| Formula | Space group | Method | Lowest photon energy with direct absorption coefficient α_dir ≥ 1 μm⁻¹ [eV] | Calculated absorption onset relative to the band gap [eV] | Lowest photon energy with direct absorption coefficient α_dir ≥ 10 μm⁻¹ [eV] | Direct absorption coefficient at 589 nm [per μm] | Photovoltaic efficiency limit of a 0.5 μm film from direct optical transitions [%] |
|---|---|---|---|---|---|---|---|
| CdZnPdF6 | No. 163 | r2SCAN shifted to the HSE06 gap | 4.20 | 0.04 | 5.92 | 0.00 | 0.0 |
| NaCeSnCl6 | No. 163 | r2SCAN+U shifted to the HSE06 gap | 5.34 | 1.15 | 6.07 | 0.00 | 0.0 |
| CdF2·2H2O | No. 12 | r2SCAN+rVV10 shifted to the HSE06 gap | 6.15 | 0.25 | 7.75 | 0.00 | 0.0 |
| Bi2ZnO4 | C2/m | r2SCAN shifted to the HSE06 gap | 4.01 | 1.01 | 4.42 | 0.00 | 0.3 |
| Na2CaCoCl6 | No. 146 | r2SCAN+U shifted to the HSE06 gap | 4.69 | 0.08 | 5.66 | 0.00 | 0.0 |
| RbTl(SO4)2 | No. 155 | r2SCAN shifted to the HSE06 gap | 4.13 | 0.23 | 4.30 | 0.00 | 0.0 |
| C5H6BrNO4S | P21/c | r2SCAN+rVV10 shifted to the HSE06 gap | 4.53 | 0.23 | 5.63 | 0.00 | 0.0 |
| Na2Rh2TiO6 | No. 12 | r2SCAN shifted to the HSE06 gap | 3.34 | 0.16 | 3.41 | 0.00 | 1.9 |